{"compound": "gaseous SnFI3⁺", "system": "doublet, cation of: fluorotriiodotin", "method": "ωB97X-D3(BJ)", "ZPE [eV]": 0.110, "lowest harmonic wavenumber ν̃_min [1/cm]": 43, "highest vibrational frequency in the harmonic approximation [1/cm]": 680}
{"compound": "gaseous InMe(NHtBu)", "system": "name: (tert-butylamido)(methyl)indium", "method": "ωB97X-D3(BJ)", "ZPE [eV]": 4.720}
{"compound": "gaseous CuFCl⁺", "system": "triplet, cation of: chlorofluorocopper", "method": "ωB97X-D3(BJ)", "remark": "a ground state's spin is unsure", "ZPE [eV]": 0.076}
{"compound": "gaseous MoMe3⁺", "system": "triplet, cation of: trimethylmolybdenum", "method": "ωB97X-D3(BJ)", "ZPE [eV]": 2.817}